DFT results

Q: What does GGA-PBEsol give for Au₂AgPd₃In₂ (space group No. 21)?
A: The average DOS within approximately ±0.2 eV of the Fermi level is 0.353 states/eV per atom, the G_VRH is 32.63 GPa, the E_Hill is 91.34 GPa, the Poisson's ratio (Hill) is 0.400, the vL (polycrystal) is 3.856 km/s and the vt (polycrystal) is 1.577 km/s.

Task: estimate the r²SCAN result for Ni₅Sn (space group No. 65).
Answer: crystallographic density Dx 9.588 g cm⁻³, mean nearest-neighbour distance 2.488 Å, a 3.671 Å, lattice constant b 10.73 Å, unit cell dimension c 3.624 Å and ⟨dNN⟩ (Sn site, 12-fold coordination) 2.598 Å